- GaIn2ScO6 (R3, rhombohedral), biaxially strained by -0.75% in the (0001) plane: GGA-PBE (remark: doubtful) hole mass (harmonic mean over directions) 1.686 m_e
- HfTi4Se10 (P-3m1): PBE+D3(BJ) density of states within about 0.4 eV of the Fermi level 0.295 states/eV per atom
- ordered Na0.5K0.5Cl0.5I0.5 (R3m, rhombohedral), at p = 2 GPa: GGA-PBE volume 30 Å³ per atom
- NbWMo2 (P2/m): GGA-PBE lattice constant a 2.772 Å, lattice constant b 4.508 Å, lattice constant c 5.321 Å, density 11.88 g/cm³, mean distance to the nearest neighbour 2.761 Å, β of the conventional cell 99.74 °
- AgCuAl2 (Cm), -0.8% uniaxial strain along [001]: PET-OMat-S (machine-learned potential) volume 15 Å³ per atom
- Ge3Si3N8 (C2), -0.5% uniaxial strain along [100]: PET-MAD-S 1.6 (machine-learned potential) volume 10 Å³ per atom
- WTaC2 (P-6m2, hexagonal): GGA-PBE density of states within about 0.2 eV of the Fermi level 0.390 states/eV per atom, mean Fermi velocity 6.416 10⁵ m/s
- hexagonal VBaSe3, biaxially strained by -1.5% in the (0001) plane: MACE-MPA-0 (machine-learned potential) energy relative to the unstrained cell 2.856 meV/atom, mean in-plane stress, positive in tension -1.260 GPa
- TlNaGeF6 (F-43m, cubic): PET-MAD-S 1.6 (machine-learned potential) lowest optical phonon at the zone centre (negative if imaginary) 73.90 cm⁻¹
- ordered Si0.25Ge0.75 (P3m1, trigonal): LDA calculated band gap 0.2 eV
- Nb4CN3 (Pmm2, orthorhombic), +3.38% [100]/[001] shear strain: GGA-PBE mean distance to the nearest neighbour 2.192 Å, shortest distance from C to its first shell of neighbours 2.177 Å, longest distance from C to its first shell of neighbours 2.238 Å
- cubic STO, biaxially strained by +2.4% in the (110) plane: PBE0 calculated band gap 3.9 eV; vs experiment: unstrained SrTiO3 (cubic perovskite, Pm-3m): band gap = 3.2 eV
- PdPtFe2 (Pmm2, orthorhombic), ferromagnetic: r²SCAN (remark: doubtful: it includes the strain energy of another functional's geometry) formation energy -0.2 eV per atom
- Ge4C (C2/m): LDA bulk modulus 101 GPa
- NbSeTe (P3m1, trigonal), biaxially strained by -2.4% in the (0001) plane: LDA density of states within about 0.4 eV of the Fermi level 0.782 states/eV per atom
- Cu2CdPbO4 (P4mm): rev-vdW-DF2 formation energy -0.7 eV per atom
- CrWP2Cl2 (P-6m2, hexagonal): r²SCAN density of states within about 0.2 eV of the Fermi level 0.802 states/eV per atom
- CSi5 (P3m1, trigonal): GGA-PBE bulk modulus 98 GPa
- Sn2NiAg5 (Pmm2, orthorhombic), +2% strain applied along the [100] axis: LDA density of states within about 0.2 eV of the Fermi level 0.352 states/eV per atom, uniaxial stress, positive in tension 2.189 GPa
- WNbS4 (P-6m2, hexagonal), +1% strain applied along the [11-20] axis: GFN1-xTB (tight binding) density of states within about 0.2 eV of the Fermi level 0.748 states/eV per atom, energy relative to the unstrained cell 0.793 meV/atom, uniaxial stress, positive in tension 1.367 GPa
- β-PdBi2, -1.2% strain applied along the [110] axis: PBE+D3(BJ) mean transverse strain 0.474 %
- Cd4HfSnO8 (P2/m), at 5 GPa: HSE06@PBE calculated smallest direct gap 2.551 eV
- RbAu5 (P6/mmm), on the lattice of BaAu5: LDA lowest optical phonon at the zone centre (negative if imaginary) 57.96 cm⁻¹
- InBP2 (P3m1), +3% uniaxial strain along [0001], other dimensions held: revPBE density of states within about 0.2 eV of the Fermi level 0.127 states/eV per atom, energy relative to the unstrained cell 12.07 meV/atom, uniaxial stress, positive in tension 6.164 GPa
- ordered Cd0.25Mg0.75S0.5Se0.5 (P3m1, trigonal): HSE06@PBE calculated band gap 2.6 eV
- Y2MgGeO6 (P4/mmm, tetragonal), in the MgLa2GeO6 lattice: GGA-PBEsol calculated smallest direct gap 2.845 eV
- ordered GeS0.5Se0.5, nanosheet: GGA-PBE (remark: doubtful: it relaxed to a cell whose proportions differ from the given one's by over 8%; without LO-TO splitting) highest zone-center phonon 297 cm⁻¹
- KBiTi2O6 (I-42m): r2SCAN+rVV10 formation energy -2.7 eV per atom
- ordered SrZr0.5Ti0.5O3 (P4mm, tetragonal): GGA-PBEsol density 5.234 g/cm³, mean distance to the nearest neighbour 2.092 Å, lattice constant a 3.992 Å, lattice constant c 8.168 Å, shortest distance from Ti to another atom 1.801 Å
- PbI2, sheet: rSCAN (remark: doubtful: it includes the strain energy of another functional's geometry) formation energy -0.9 eV per atom
- VTa2C3 (Immm, orthorhombic): r²SCAN volume 11 Å³ per atom
- monoclinic sodium hydroxide, (001) biaxial strain, ε∥ = +2%, ε⊥ = 0: r²SCAN (remark: doubtful) hole mass (harmonic mean over directions) 1.526 m_e